DFT results

A Si atom (in C3H9Si; bonded to 3 C, and to O of the surface) of reacted SiMe3Cl (split into C3H10OSi (with OH from the slab, with no bond to the surface) and Cl (on Zn)) on wurtzite ZnO(10-10) hydroxylated to 3.0 terminal and 3.0 bridging OH plus 3.0 adsorbed H2O per nm² (surface coverage 0.75 nm⁻²) was studied in r2SCAN+rVV10 (remark: other products may be lower), where its shortest Si–C bond length equals 1.86 angstrom, its longest Si–C bond length equals 1.87 angstrom, its r(Si_ads–O_surf) equals 1.68 angstrom and its height above the topmost non-hydrogen atom of the adsorbate-free surface equals 2.3 angstrom.